Calculations on the reaction Rh(cyclo[CCHCHCHCH])(C2H4)2* → Rh(C2H4)2* + cyclo[CCHCHCHCH]* on Si-terminated MnP-type RhSi(011) (axes b < a < c) with rev-vdW-DF2 (remark: this method missed its lab check; the saddle has no imaginary mode on a rigid slab; the barrier may be too low, as DFT didn't follow the whole path) yield an activation barrier relative to the adsorbed reactant of 1.01 eV.
With HSE06-D3(BJ)//r2SCAN+rVV10 with a CCSD(T) cluster correction, we obtain for the etch step (*O)Si(CH3)3 + HF(g) + NH3(g) → *OH + NH3(g) + SiF(CH3)3(g) (HF breaking the last Si-O back bond, with NH3 as the proton's relay) on α-cristobalite SiO2(101) surface with 4.9 single silanols/nm² (1.63 nm² slab model) (remark: r2SCAN+rVV10 missed its lab check on barriers; a higher saddle may lie on the way; a lower path may exist; other bonds change too; the saddle covers only a later part of the step) an E_act (adsorbed reactants → TS) of 1.41 eV, an E(TS) − E(separated reactants) of -0.10 eV and a max(E_later − E_earlier) over all pairs of states on the reaction pathway, desorption included of 1.56 eV.
With r2SCAN meta-GGA, we obtain for a Zn atom (bonded to 3 O and 1 H; to 4 O without the defect; 1.79 Å from the defect) at interstitial H (charge -1; as H on metal; nearest metals Ga at 1.7 Å, Zn at 1.8 Å, Ga at 2.9 Å, Zn at 2.9 Å and Ga at 3.2 Å) in InGaZnO4 in the amorphous phase (remark: such values missed their lab check; a learned potential made the glass; usually not the lowest form at this charge) a QCC C_Q for Zn-67 of 24.2 MHz and a η (EFG) of 0.67.
Calculations on the etch step (*Si)3Si• + COF2(g) → (*Si)3SiF + COF(g) (the dangling bond taking F from COF2) on Si(111), with one H on each top Si atom (1.15 nm² cell) with HSE06-D3(BJ)//r2SCAN+rVV10 (remark: its k-points omit Γ, so the gap may be too wide) yield a calculated Eg of the thin slab before reaction, surface states included of 1.50 eV, a pre-reaction highest occupied energy level of the slab with respect to vacuum of -5.30 eV, a LUMO level of the slab before the etch step (E_vac = 0) of -3.79 eV, a calculated energy gap Eg of the thin slab with its surface states at the transition state of 0.97 eV, a calculated E_LUMO − E_HOMO of the reacted thin slab (surface states counted, any gas product removed) of 1.84 eV and a highest occupied eigenvalue of the reacted slab, referenced to the vacuum level, with no gas-phase products present of -5.50 eV.
With HISS, we obtain for F_O in amorphous In-Ga-Zn-O (In:Ga:Zn = 3:1:2) (site: O, original bonds: O–In 2.07 Å, O–In 2.13 Å, O–In 2.15 Å) (remark: a learned potential made the glass; not checked against measurements; one site in one model; the ion has left its site, so it's more like an interstitial near a neutral vacancy) a (1+/1-) charge transition level below the CBM of -0.77 eV.
With LAK on r2SCAN geometries, we obtain for an O atom (bonded to 2 Ga and 1 Zn; 3.86 Å from the defect) at interstitial H (charge -1; as a hydroxyl; nearest metals Zn at 2.4 Å, Ga at 2.5 Å, Zn at 3.0 Å, In at 3.2 Å and Ga at 3.3 Å) in amorphous In-Ga-Zn-O (In:Ga:Zn = 4:2:3) (remark: such values missed their lab check; a learned potential made the glass; it may ionize in a larger cell; metals trap two of the electrons, and in HSE06 such forms are almost never as stable as charge +1; includes a lasting rearrangement of the glass) a ¹⁷O NMR quadrupolar coupling parameter C_Q of 5.39 MHz.
Calculations on the reaction Mo(MeCp)(CO)2(NO) → Mo(MeCp)(CO)2* + NO* (Mo(MeCp)(CO)2(NO) = dicarbonyl(methylcyclopentadienyl)(nitrosyl)molybdenum) on bare TiSi2(001) in the C54 phase (slab cell with a surface area of 1.57 nm²) with rev-vdW-DF2//r2SCAN+rVV10 (remark: not checked against measurements; the slab has a lower form) yield a ΔE_rxn (separated reactants → adsorbed products) of -4.97 eV.
Calculations on gaseous AlOF⁻ (doublet, anion of: fluorooxoaluminium) with ωB97X-D3(BJ) yield a ZPE of 0.118 eV.
With ωB97M-V//ωB97X-D3(BJ), we obtain for the gas-phase ion-pair formation e⁻ + SiH3(hmds) → SiH3⁻ + hmds⁺ (rearranged) + e⁻ (hmds: bis(trimethylsilyl)amido) (remark: not checked against measurements) a minimum energy thermochemically required for the reaction at 0 K of 8.75 eV.
With a collision-limit estimate on ωB97M(2)//PBE0-D3(BJ), we obtain for the gas-phase reaction HfF2(OH)2 → HfF2(OH) + OH (remark: not checked against measurements) a log10 of the upper-bound first-order rate constant (s⁻¹) in the high-pressure limit at 200 °C of -43.2, a log10 of the upper-bound first-order rate constant (s⁻¹) in the high-pressure limit at 300 °C of -32.7 and a log10 of the upper-bound first-order rate constant (s⁻¹) in the high-pressure limit at 400 °C of -25.3.
Calculations on the step in which adsorbed TiCl4 and adsorbed AlI2 react to give adsorbed AlClI2 and adsorbed TiCl3 on Al-terminated Al3Ti(110) with rev-vdW-DF2 (remark: the saddle has no imaginary mode on a rigid slab; the program warned about an electronic state) yield a Ti–Cl distance in the transition state, breaking bond of 3.64 Å, a Cl···Al distance in the TS geometry (bond making) of 2.28 Å, a q_Bader(ads) at the TS of -2.15 e and a zero-point energy correction to the forward activation energy of -0.02 eV.
With HISS, we obtain for near-interface C_Si in SiO2/4H-SiC (polar faces) (0.8 Å into the 4H-SiC from interface 1, the Si face, (0001), of 4H-SiC against SiO2, at a site bonded to 3 C + 1 O) (remark: one site in one model; shallow levels aren't counted; includes a wider rearrangement of the stack) a trap charge state in equilibrium with EF at Ev of 4H-SiC of 2 e and a most stable charge state when EF lies at the CBM of 4H-SiC of -2 e.
Calculations on a shorted capacitor of polar (Pca21) HfO2 (111) between N-ended MoN(0001) electrodes (6 cation planes thick, NiAs-type MoN strained to fit the film, abrupt single-domain model, polarization counted from cubic fluorite) with TASK on r2SCAN+rVV10 geometries (remark: the same calculation in HSE06 missed its lab check; the electrode is strained by up to 5.9%; an electrode reconstructed) yield a Schottky barrier for electrons ΦBn (P away from the contact) of 4.11 eV, an electron injection barrier at the electrode to which the polarization points of 3.83 eV, a p-type Schottky barrier with polarisation pointing away from the interface of 1.68 eV and a hole Schottky barrier height with polarization pointing toward the interface of 1.96 eV.
Calculations on the gas-phase reaction Ti(OEt)4 → Ti(OH)(OEt)3 + C2H4 with transition-state theory on ωB97M-V//PBE0-D3(BJ) (remark: not checked against measurements) yield a decadic logarithm of k∞ in s⁻¹ at a temperature of 200 °C of -16.1, a decadic logarithm of k∞ in s⁻¹ at a temperature of 300 °C of -10.9 and a decadic logarithm of k∞ in s⁻¹ at a temperature of 400 °C of -7.2.
Calculations on the splitting of surface-bound ZnCl into adsorbed zinc and chlorine atoms on Mo(110) with RPBE//rev-vdW-DF2 (remark: this method puts whole depositions too far uphill) yield a ΔE of reaction with adsorbates at infinite separation of -0.52 eV.
With DD-r2SCAN, we obtain for Mn on Si's site in 4H-SiC (P63mc) (in its lowest form at each charge) (remark: not checked against measurements) an Ω_rel at q = 0 of 3.3 Å³, a rate of change of formation energy with (001) in-plane biaxial tensile strain at charge 0 of -22 meV/% and a strain derivative of the defect formation energy under uniaxial tension along [100], charge state 0 of -9 meV/%.
Calculations on the band of the O-H stretch of hydrogen-bonded OH bonded to two Hf (one mode per cell) at the reacting site before the step OH* + CF3COOH → O2CCF3* + H2O on hydroxylated monoclinic HfO2(-111) slab carrying 2.3 bridging and 2.3 terminal OH groups per square nanometer (A_cell = 1.3 nm²) with DFT (PBEsol) (remark: not checked against measurements) yield an IR band intensity per simulation cell (electric field along the surface normal) of 47 km/mol.
Calculations on In_6 on hydroxylated α-Al2O3(0001) (15.3 bridging OH nm⁻²) (unreacted adsorbed state) with r2SCAN+rVV10 (remark: this method missed its lab check; the flat form isn't level) yield an energy of the heaped or upright form less the flat-lying form of -0.05 eV.
With PBEsol on r2SCAN+rVV10 geometries, we obtain for an La_Zr + V_O complex at the (100)-plane 180° domain wall in Pca2₁ orthorhombic ZrO2 (with the tetragonal pattern reversed and the polar layers in register, charge +1, defect at (0, 0, 0) and (0.25, -0.25, 0.25) of the non-polar parent's cell, 3-fold O site, one defect per 51 Å² of wall) (remark: not checked against measurements; uncorrected for its images' field, which can attract the wall) an energy difference between the two domains (absolute value) of 0.003 eV.
Calculations on gaseous V(OMe)4 with PBE0-D3(BJ) yield a permanent dipole moment of 0.01 D, a highest occupied molecular orbital eigenvalue, ε_HOMO of -6.24 eV, a calculated HOMO–LUMO gap of 4.58 eV, a ZPE of 438.6 kJ mol⁻¹, a S°_298 of 509 J/(mol K) and a calculated harmonic wavenumber of the strongest IR absorption band of 1109 cm^-1.
With PBEsol ΔSCF on r2SCAN+rVV10 geometries, we obtain for a surface Ti atom (bonded to 6 O; 3.6 Å below the surface's top heavy atom; one of 4 alike) of hydroxylated tetragonal SrTiO3(001), SrO-ended, with 3.3 OH that bridge two Sr and 3.3 lattice OH per nm² (remark: its lab check passed, but had no case like this; the real surface's full reconstruction is left out; the surface is metastable, as it has a lower form; its calibration, in a metal, may not carry over; less sure for a transition metal in a compound) a Ti 2p3/2 core ionization energy (vacuum-level reference, calibrated using one measured peak) of 460.25 eV.
With DFT (PBEsol), we obtain for gadolinium-doped HfO2, monoclinic P21/c polymorph, 12.5% cation-site substitution, 3.12% of O sites vacant as compensation (zero external stress, random alloy modelled by one Hf28Gd4O62 SQS) (remark: not checked against measurements) a pseudocubic short-axis length of 5.152 Å, a second-longest pseudocubic lattice parameter of 5.205 Å and a pseudocubic long-axis length of 5.308 Å.
Calculations on the reaction C2* → 2 C* on Si-terminated PtSi(011) (axes b < a < c) with harmonic transition-state theory on r2SCAN+rVV10//rev-vdW-DF2 (remark: the same calculation in rev-vdW-DF2 missed its lab check on barriers; the surface itself rearranges) yield a log₁₀ of the forward rate constant kf (s⁻¹) at 200 °C of -17.1, a log₁₀ of the forward rate constant kf (s⁻¹) at 300 °C of -11.9, a log₁₀ of the forward rate constant kf (s⁻¹) at 400 °C of -8.3 and a log10 of the reverse reaction rate per site in s⁻¹ at unit coverages and 300 °C of 3.1.
Calculations on the Si-N cleavage reaction in the SiN_x wet etch by aqueous HF (model cluster Si(OH)2F-NHSiH3) (associative attack at 1 molar etchant, with 3 more water molecules included explicitly) with PBE0-D3(BJ)/SMD//B3LYP-D4 (remark: this method missed its lab check; the change with temperature is unreliable; ωB97M-V's Si-N barriers are far below those from measured etch rates) yield a lg(k/s⁻¹) per bond from Eyring theory at 80 °C and c(etchant) = 1 mol/L of 5.1.